DFT results

| Formula | Space group | System | Functional | Result | lab value |
|---|---|---|---|---|---|
| NaSeO4 | P-1, triclinic | - | DFT (PBEsol) | density 3.190 g/cc; mean NN distance 1.725 Å; unit-cell edge length a 5.048 Å; unit-cell edge length b 5.824 Å; c-axis lattice parameter 6.294 Å; avg. NN distance at the Na site (6 neighbors) 2.440 Å | - |
| BaCoIrAs2 | F222, orthorhombic | - | r2SCAN meta-GGA | density 8.741 g/cc; mean NN distance 2.595 Å; mean nearest-neighbour (NN) distance of iridium for a coordination number of 4 2.397 Å; mean nearest-neighbour (NN) distance of cobalt for a coordination number of 4 2.397 Å | - |
| TiNiCuAl | F-43m, cubic | ε_biax = +1% in the (001) plane | r2SCAN meta-GGA | density 6.300 g/cc; mean NN distance 2.565 Å; minimum distance from Cu to its nearest neighbors 2.565 Å; maximum first-shell bond length around copper 2.565 Å; εzz (z normal to the (001) plane) -1.250 % | - |
| SnPb2O6 | C2/m | - | r2SCAN meta-GGA | density 8.291 g/cc; mean NN distance 2.110 Å; unit-cell edge length a 15.45 Å; unit-cell edge length b 3.314 Å; c-axis lattice parameter 4.933 Å; interaxial angle β in the conventional cell 94.20 ° | - |
| Cd2ZnSe3 | P3m1 | - | HSE06 hybrid DFT | density 5.403 g/cc; mean NN distance 2.562 Å; unit-cell edge length a 4.233 Å; c-axis lattice parameter 10.44 Å; avg. NN distance at the Se site (4 neighbors) 2.600 Å | - |
| Cd2HgZnTe3S | Pmm2, orthorhombic | - | HSE06 hybrid DFT | density 6.081 g/cc; mean NN distance 2.635 Å; unit-cell edge length a 4.411 Å; unit-cell edge length b 8.971 Å; c-axis lattice parameter 6.250 Å; mean nearest-neighbour (NN) distance of tellurium for a coordination number of 4 2.792 Å | - |
| ZrSn3Te8 | R-3m, rhombohedral | - | r²SCAN+D3(BJ) | density 6.323 g/cc; mean NN distance 2.926 Å; unit-cell edge length a 8.303 Å; c-axis lattice parameter 19.38 Å; avg. NN distance at the Te site (3 neighbors) 2.955 Å | - |
| InGa4As5 | R3m | - | HSE06 hybrid DFT | density 5.310 g/cc; mean NN distance 2.473 Å; unit-cell edge length a 4.077 Å; c-axis lattice parameter 50.08 Å; avg. NN distance at the As site (4 neighbors) 2.500 Å | - |
| In4Si3GeO14 | P1, triclinic | - | HSE06 hybrid DFT | density 5.227 g/cc; mean NN distance 1.731 Å; unit-cell edge length a 4.768 Å; unit-cell edge length b 5.434 Å; c-axis lattice parameter 10.38 Å; mean nearest-neighbour (NN) distance of silicon for a coordination number of 4 1.627 Å | - |
| Al2Te3 | P3m1 | - | r²SCAN+D3(BJ) | density 4.891 g/cc; mean NN distance 2.648 Å; unit-cell edge length a 4.085 Å; c-axis lattice parameter 10.26 Å; mean first-shell distance ⟨R⟩ for the Te site 2.675 Å | Al2Te3 (hexagonal, P63mc): density = 4.5 g/cm³ |
| ZrTi2N | Cmmm, orthorhombic | - | r2SCAN meta-GGA | density 5.510 g/cc; mean NN distance 2.119 Å; unit-cell edge length a 4.664 Å; unit-cell edge length b 8.492 Å; c-axis lattice parameter 3.058 Å; avg. NN distance at the N site (6 neighbors) 2.143 Å | - |
| TiIrRhGa | F-43m, cubic | - | r2SCAN meta-GGA | density 12.04 g/cc; mean NN distance 2.644 Å; unit-cell edge length a 6.106 Å; avg. NN distance at the Rh site (8 neighbors) 2.644 Å | - |
| As5P3 | P3m1, trigonal | - | r²SCAN+D3(BJ) | density 4.165 g/cc; mean NN distance 2.381 Å; unit-cell edge length a 6.945 Å; c-axis lattice parameter 4.462 Å; mean nearest-neighbour (NN) distance of phosphorus for a coordination number of 3 2.372 Å; mean nearest-neighbour (NN) distance of arsenic for a coordination number of 3 2.410 Å | - |
| LiTiRuAs | F-43m, cubic | - | r2SCAN meta-GGA | density 7.088 g/cc; mean NN distance 2.599 Å; unit-cell edge length a 6.003 Å; avg. NN distance at the As site (8 neighbors) 2.599 Å | - |
| HgTe | P42/mnm, tetragonal | - | r2SCAN meta-GGA | density 7.262 g/cc; mean NN distance 2.811 Å; unit-cell edge length a 8.031 Å; c-axis lattice parameter 4.654 Å; avg. NN distance at the Hg site (4 neighbors) 2.856 Å | HgTe (zincblende, F-43m): density = 8.12 g/cm³ (300 K) |
| Sc3C2 | R-3c, rhombohedral | - | r2SCAN meta-GGA | density 3.462 g/cc; mean NN distance 2.282 Å; unit-cell edge length a 5.724 Å; c-axis lattice parameter 16.12 Å; closest interatomic contact involving scandium 2.282 Å | - |
| Sr2ScAuO6 | Fm-3m | - | r2SCAN meta-GGA | density 6.587 g/cc; mean NN distance 2.151 Å; unit-cell edge length a 8.028 Å; avg. NN distance at the Sr site (12 neighbors) 2.839 Å | - |
| FeSbAs | Pmn21 | - | r2SCAN meta-GGA | density 8.036 g/cc; mean NN distance 2.429 Å; unit-cell edge length a 3.031 Å; unit-cell edge length b 5.511 Å; c-axis lattice parameter 6.246 Å; avg. NN distance at the Fe site (6 neighbors) 2.469 Å | - |
| Sb2SSe2 | Pnnm | - | DFT (PBEsol) | density 5.504 g/cc; mean NN distance 2.767 Å; unit-cell edge length a 5.716 Å; unit-cell edge length b 11.68 Å; c-axis lattice parameter 3.919 Å; avg. NN distance at the Sb site (6 neighbors) 2.803 Å | - |
| CaCd2ZnTe4 | R3m, rhombohedral | - | r2SCAN meta-GGA | density 4.917 g/cc; mean NN distance 2.796 Å; unit-cell edge length a 4.594 Å; c-axis lattice parameter 46.60 Å; avg. NN distance at the Ca site (4 neighbors) 3.007 Å | - |
| Sr2Ag4AlPbGe2 | C2 | - | r2SCAN meta-GGA | density 7.139 g/cc; mean NN distance 2.781 Å; unit-cell edge length a 6.217 Å; unit-cell edge length b 11.94 Å; c-axis lattice parameter 6.193 Å; interaxial angle β in the conventional cell 93.42 ° | - |
| SrCdOTe | P63mc, hexagonal | - | r2SCAN meta-GGA | density 5.496 g/cc; mean NN distance 2.396 Å; unit-cell edge length a 4.292 Å; c-axis lattice parameter 13.02 Å; mean first-shell distance ⟨R⟩ for the Cd site 2.125 Å | - |
| Cu2InScO4 | P2/m, monoclinic | - | r2SCAN meta-GGA | density 5.504 g/cc; mean NN distance 1.906 Å; unit-cell edge length a 5.665 Å; unit-cell edge length b 3.261 Å; c-axis lattice parameter 6.021 Å; interaxial angle β in the conventional cell 107.9 ° | - |
| Mg2SeS | P3m1 | 3 + 3 superlattice | r2SCAN meta-GGA | density 2.724 g/cc; mean NN distance 2.488 Å; unit-cell edge length a 4.118 Å; c-axis lattice parameter 19.88 Å; mean nearest-neighbour (NN) distance of selenium for a coordination number of 4 2.549 Å; mean nearest-neighbour (NN) distance of sulfur for a coordination number of 4 2.473 Å | - |
| HfZr2O6 | Cm, monoclinic | - | r2SCAN meta-GGA | density 6.186 g/cc; mean NN distance 2.091 Å; unit-cell edge length a 15.12 Å; unit-cell edge length b 3.254 Å; c-axis lattice parameter 4.986 Å; interaxial angle β in the conventional cell 90.04 ° | - |
| CuRh4Ti5 | P4/mmm | - | r2SCAN meta-GGA | density 8.101 g/cc; mean NN distance 2.658 Å; unit-cell edge length a 3.101 Å; c-axis lattice parameter 15.23 Å; avg. NN distance at the Cu site (8 neighbors) 2.651 Å | - |
| NbOIBr | P1 | - | r²SCAN+D3(BJ) | density 5.125 g/cc; mean NN distance 2.277 Å; unit-cell edge length a 3.890 Å; unit-cell edge length b 7.253 Å; c-axis lattice parameter 7.702 Å; mean nearest-neighbour (NN) distance of bromine for a coordination number of 2 2.641 Å | - |
| Ba3Ca | Pmm2, orthorhombic | - | DFT (PBEsol) | density 3.552 g/cc; mean NN distance 4.178 Å; unit-cell edge length a 4.219 Å; unit-cell edge length b 6.888 Å; c-axis lattice parameter 7.272 Å; avg. NN distance at the Ca site (12 neighbors) 4.207 Å | - |
| PdPt3As8 | R-3, rhombohedral | - | DFT (PBEsol) | density 10.00 g/cc; mean NN distance 2.451 Å; unit-cell edge length a 8.468 Å; c-axis lattice parameter 10.35 Å; mean nearest-neighbour (NN) distance of platinum for a coordination number of 6 2.497 Å; mean nearest-neighbour (NN) distance of palladium for a coordination number of 6 2.495 Å | - |
| Li4TiSnN4 | C2/m, monoclinic | - | r2SCAN meta-GGA | density 4.427 g/cc; mean NN distance 2.023 Å; unit-cell edge length a 12.06 Å; unit-cell edge length b 3.146 Å; c-axis lattice parameter 5.527 Å; interaxial angle β in the conventional cell 116.4 ° | - |
| TiTaWPt | F-43m, cubic | - | r2SCAN meta-GGA | density 15.65 g/cc; mean NN distance 2.756 Å; unit-cell edge length a 6.366 Å; avg. NN distance at the Pt site (8 neighbors) 2.756 Å | - |
| GeHfO3 | R3m, rhombohedral | - | r2SCAN meta-GGA | density 7.061 g/cc; mean NN distance 1.977 Å; unit-cell edge length a 5.780 Å; c-axis lattice parameter 7.294 Å; avg. NN distance at the Ge site (6 neighbors) 2.503 Å | - |